MgPd<sub>2</sub> (Pnma, No. 62), r²SCAN geometry, b < a < c setting by PBEsol + Boltzmann transport with a constant mean free path (remark: the same calculation in r2SCAN missed its lab check; so anisotropic that a polycrystal's value can lie far from the mean) -> 1/(e·abs(mean R<sub>H</sub>)) at 295 K 1.91 ×10²² cm⁻³, Hall mobility per nm of mean free path at 295 K 1.78 cm² V⁻¹ s⁻¹
AuInY (P-62m, No. 189), r2SCAN-relaxed structure by HSE06 + Boltzmann transport with a constant mean free path (remark: the same calculation in r2SCAN missed its lab check; so anisotropic that a polycrystal's value can lie far from the mean) -> 1/(e·abs(mean R<sub>H</sub>)) at 295 K 0.352 ×10²² cm⁻³
GeSbTi (P4/nmm, No. 129), r2SCAN-relaxed structure by PBEsol + Boltzmann transport with a constant mean free path (remark: the same calculation in r2SCAN missed its lab check; so anisotropic that a polycrystal's value can lie far from the mean) -> 1/(e·abs(mean R<sub>H</sub>)) at 295 K 1.87 ×10²² cm⁻³, Hall mobility per nm of mean free path at 295 K 1.98 cm² V⁻¹ s⁻¹
ZrCuSi (Pnma), r2SCAN structure, axes b < a < c by r2SCAN + spin-orbit coupling + Boltzmann transport with a constant mean free path (remark: the same calculation in r2SCAN missed its lab check) -> 1/(e·abs(mean R<sub>H</sub>)) at 295 K 2.13 ×10²² cm⁻³, Hall mobility per nm of mean free path at 295 K 1.50 cm² V⁻¹ s⁻¹
CaCu<sub>2</sub>Sn<sub>2</sub> (C2/m, No. 12), r2SCAN-relaxed structure, b < c < a by PBEsol + Boltzmann transport with a constant mean free path (remark: the same calculation in r2SCAN missed its lab check) -> 1/(e·abs(mean R<sub>H</sub>)) at 295 K 2.75 ×10²² cm⁻³, Hall mobility per nm of mean free path at 295 K 1.56 cm² V⁻¹ s⁻¹
Au<sub>2</sub>Si<sub>2</sub>Y (I4/mmm, No. 139), r2SCAN-relaxed structure by r2SCAN + Boltzmann transport with a constant mean free path (remark: this method missed its lab check) -> 1/(e·abs(mean R<sub>H</sub>)) at 295 K 1.76 ×10²² cm⁻³, Hall mobility per nm of mean free path at 295 K 2.06 cm² V⁻¹ s⁻¹
Pt2CdZn (P4/mmm), r2SCAN structure by r2SCAN + spin-orbit coupling + Boltzmann transport with a constant mean free path (remark: the same calculation in r2SCAN missed its lab check) -> 1/(e·abs(mean R<sub>H</sub>)) at 295 K 4.67 ×10²² cm⁻³, Hall mobility per nm of mean free path at 295 K 1.10 cm² V⁻¹ s⁻¹
CsRu2As2 (I4/mmm), r2SCAN structure by LAK + Boltzmann transport with a constant mean free path (remark: the same calculation in r2SCAN missed its lab check; so anisotropic that a polycrystal's value can lie far from the mean) -> 1/(e·abs(mean R<sub>H</sub>)) at 295 K 1.28 ×10²² cm⁻³, Hall mobility per nm of mean free path at 295 K 2.17 cm² V⁻¹ s⁻¹
Lu3SnC (Pm-3m), r2SCAN structure by r2SCAN + Boltzmann transport with a constant mean free path (remark: this method missed its lab check) -> 1/(e·abs(mean R<sub>H</sub>)) at 295 K 0.972 ×10²² cm⁻³, Hall mobility per nm of mean free path at 295 K 3.11 cm² V⁻¹ s⁻¹
Cu<sub>4</sub>Ge<sub>4</sub>Y<sub>3</sub> (Immm, No. 71), r2SCAN-relaxed structure, a < b < c by LAK + Boltzmann transport with a constant mean free path (remark: the same calculation in r2SCAN missed its lab check; so anisotropic that a polycrystal's value can lie far from the mean) -> 1/(e·abs(mean R<sub>H</sub>)) at 295 K 0.750 ×10²² cm⁻³, Hall mobility per nm of mean free path at 295 K 2.71 cm² V⁻¹ s⁻¹
AuCa<sub>3</sub> (Pnma, No. 62), r2SCAN-relaxed structure, c < a < b by PBEsol + Boltzmann transport with a constant mean free path (remark: the same calculation in r2SCAN missed its lab check) -> 1/(e·abs(mean R<sub>H</sub>)) at 295 K 4.21 ×10²² cm⁻³, Hall mobility per nm of mean free path at 295 K 0.626 cm² V⁻¹ s⁻¹
Cu<sub>4</sub>Ge<sub>4</sub>Sc<sub>3</sub> (Immm, No. 71), r2SCAN-relaxed structure, a < b < c by r2SCAN + Boltzmann transport with a constant mean free path (remark: this method missed its lab check; so anisotropic that a polycrystal's value can lie far from the mean) -> 1/(e·abs(mean R<sub>H</sub>)) at 295 K 0.755 ×10²² cm⁻³, Hall mobility per nm of mean free path at 295 K 2.79 cm² V⁻¹ s⁻¹
hexagonal close-packed Ru, r2SCAN-relaxed structure by PBEsol + Boltzmann transport with a constant mean free path (remark: the same calculation in r2SCAN missed its lab check) -> 1/(e·abs(mean R<sub>H</sub>)) at 295 K 24.9 ×10²² cm⁻³, Hall mobility per nm of mean free path at 295 K 0.541 cm² V⁻¹ s⁻¹
La<sub>2</sub>Sn<sub>5</sub> (Cmmm, No. 65), r²SCAN meta-GGA geometry, axes labelled b, c, a from longest to shortest by r2SCAN + Boltzmann transport with a constant mean free path (remark: this method missed its lab check; the bands' parts of the mean Hall coefficient nearly cancel, so unequal scattering could change even its sign; so anisotropic that a polycrystal's value can lie far from the mean) -> 1/(e·abs(mean R<sub>H</sub>)) at 295 K 1.31 ×10²² cm⁻³, Hall mobility per nm of mean free path at 295 K 1.78 cm² V⁻¹ s⁻¹
Ga<sub>2</sub>LaRh<sub>3</sub> (P6/mmm, No. 191), r2SCAN-relaxed structure by r2SCAN + Boltzmann transport with a constant mean free path (remark: this method missed its lab check; may not be converged; so anisotropic that a polycrystal's value can lie far from the mean) -> 1/(e·abs(mean R<sub>H</sub>)) at 295 K 2.13 ×10²² cm⁻³, Hall mobility per nm of mean free path at 295 K 2.56 cm² V⁻¹ s⁻¹
Re2P (Pnma), r2SCAN structure, axes b < a < c by HSE06 + Boltzmann transport with a constant mean free path (remark: the same calculation in r2SCAN missed its lab check) -> 1/(e·abs(mean R<sub>H</sub>)) at 295 K 6.99 ×10²² cm⁻³, Hall mobility per nm of mean free path at 295 K 0.658 cm² V⁻¹ s⁻¹
CuSi<sub>2</sub>Zr (P4/nmm, No. 129), r2SCAN-relaxed structure by HSE06 + Boltzmann transport with a constant mean free path (remark: the same calculation in r2SCAN missed its lab check) -> 1/(e·abs(mean R<sub>H</sub>)) at 295 K 1.23 ×10²² cm⁻³, Hall mobility per nm of mean free path at 295 K 3.30 cm² V⁻¹ s⁻¹
PZr (Fm-3m, No. 225), r2SCAN-relaxed structure by r2SCAN + Boltzmann transport with a constant mean free path (remark: this method missed its lab check) -> 1/(e·abs(mean R<sub>H</sub>)) at 295 K 3.38 ×10²² cm⁻³, Hall mobility per nm of mean free path at 295 K 1.95 cm² V⁻¹ s⁻¹
Chevrel phase LiMo6Se8 (R-3), r2SCAN structure by HSE06 + Boltzmann transport with a constant mean free path (remark: the same calculation in r2SCAN missed its lab check; the mean Hall coefficient's sign depends on the scattering that is assumed) -> 1/(e·abs(mean R<sub>H</sub>)) at 295 K 0.604 ×10²² cm⁻³, Hall mobility per nm of mean free path at 295 K 2.22 cm² V⁻¹ s⁻¹
YMgZn (P-62m), r2SCAN structure by r2SCAN + Boltzmann transport with a constant mean free path (remark: this method missed its lab check; so anisotropic that a polycrystal's value can lie far from the mean) -> 1/(e·abs(mean R<sub>H</sub>)) at 295 K 1.46 ×10²² cm⁻³, Hall mobility per nm of mean free path at 295 K 2.59 cm² V⁻¹ s⁻¹
NaTl (Cmcm, No. 63), r2SCAN-optimized geometry, lattice parameters a > b > c by HSE06 + Boltzmann transport with a constant mean free path (remark: the same calculation in r2SCAN missed its lab check; so anisotropic that a polycrystal's value can lie far from the mean) -> 1/(e·abs(mean R<sub>H</sub>)) at 295 K 5.27 ×10²² cm⁻³, Hall mobility per nm of mean free path at 295 K 0.718 cm² V⁻¹ s⁻¹
HfSn (P2<sub>1</sub>3, No. 198), r2SCAN-relaxed structure by PBEsol + Boltzmann transport with a constant mean free path (remark: the same calculation in r2SCAN missed its lab check; the lattice has imaginary phonons at 295 K in one or more functionals) -> 1/(e·abs(mean R<sub>H</sub>)) at 295 K 2.89 ×10²² cm⁻³, Hall mobility per nm of mean free path at 295 K 1.38 cm² V⁻¹ s⁻¹
AuPb<sub>2</sub> (I4/mcm, No. 140), r2SCAN-relaxed structure by r2SCAN + Boltzmann transport with a constant mean free path (remark: this method missed its lab check; the bands' parts of the mean Hall coefficient nearly cancel, so unequal scattering could change even its sign) -> 1/(e·abs(mean R<sub>H</sub>)) at 295 K 6.76 ×10²² cm⁻³, Hall mobility per nm of mean free path at 295 K 0.614 cm² V⁻¹ s⁻¹
rhombohedral Cu<sub>9</sub>S<sub>5</sub>, r2SCAN-relaxed structure by HSE06 + Boltzmann transport with a constant mean free path (remark: the same calculation in r2SCAN missed its lab check; so anisotropic that a polycrystal's value can lie far from the mean) -> 1/(e·abs(mean R<sub>H</sub>)) at 295 K 0.511 ×10²² cm⁻³, Hall mobility per nm of mean free path at 295 K 3.89 cm² V⁻¹ s⁻¹